First-principles data

According to the learned potential PET-MAD, at its own relaxed structure and not DFT's, SrMo2O6 (C2/m) has a volume in a learned potential, at its own relaxed structure of 13.95 Å³ per atom, a formation energy in a learned potential, at its own relaxed structures of -2.464 eV per atom and an energy above rivals in a learned potential, at its own relaxed structures of 89 meV per atom.
According to the learned potential PET-MAD, at its own relaxed structure and not DFT's, cubic SnTiZn2 (Fm-3m, No. 225) has a volume in a learned potential, at its own relaxed structure of 17.17 Å³ per atom, a formation energy in a learned potential, at its own relaxed structures of 0.189 eV per atom and an energy above rivals in a learned potential, at its own relaxed structures of 433 meV per atom.
At the the learned potential PET-MAD, at its own relaxed structure and not DFT's level, orthorhombic B2Ti3 (Pnma, No. 62) shows a volume in a learned potential, at its own relaxed structure of 12.52 Å³ per atom, a formation energy in a learned potential, at its own relaxed structures of -0.590 eV per atom and an energy above rivals in a learned potential, at its own relaxed structures of 148 meV per atom.
At the the learned potential PET-MAD, at its own relaxed structure and not DFT's level, monoclinic O5W2 (C2/c, No. 15) shows a volume in a learned potential, at its own relaxed structure of 11.74 Å³ per atom, a formation energy in a learned potential, at its own relaxed structures of -2.205 eV per atom and an energy above rivals in a learned potential, at its own relaxed structures of 50 meV per atom. Experiment gives O5W2 (phase not stated) a formation enthalpy of -337.9 kcal/mol (298 K).